Calculated properties

According to r2SCAN, Cd solute in ZrN (space group Fm3̄m) (chemical-potential range limited by precipitation of the pure elements or by vacancies forming spontaneously, without other compounds as competing phases) (remark: this method missed its lab check) has an equilibrium activation energy of diffusion by Zr vacancies, from its most stable site (Zr-rich) of 6.21 eV, an equilibrium activation energy of diffusion by N vacancies, from its most stable site (Zr-rich) of 5.38 eV, an equilibrium activation energy of diffusion by Zr vacancies, from its most stable site (N-rich) of 3.99 eV and an equilibrium activation energy of diffusion by N vacancies, from its most stable site (N-rich) of 12.03 eV.
At the optB86b-vdW on r2SCAN geometries level, dissolved Pt in ZrB2 (space group P6/mmm) (rich limits set by the pure elements or spontaneous vacancies, ignoring other compounds) (remark: the same calculation in r2SCAN missed its lab check; may not be converged with the cell's size; this route is in doubt) shows an equilibrium activation energy of diffusion by Zr vacancies, from its most stable site (Zr-rich) of 12.78 eV and an equilibrium activation energy of diffusion by Zr vacancies, from its most stable site (B-rich) of 6.23 eV.
At the RPBE on r2SCAN geometries level, dissolved Pd in ZrSi2 (space group Cmcm) (rich limits set by the pure elements or spontaneous vacancies, ignoring other compounds) (remark: the same calculation in r2SCAN missed its lab check) shows an equilibrium activation energy of diffusion by Zr vacancies, from its most stable site (Zr-rich) of 10.06 eV, an equilibrium activation energy of diffusion by Si vacancies, from its most stable site (Zr-rich) of 1.49 eV, an equilibrium activation energy of diffusion by Zr vacancies, from its most stable site (Si-rich) of 5.91 eV and an equilibrium activation energy of diffusion by Si vacancies, from its most stable site (Si-rich) of 2.31 eV.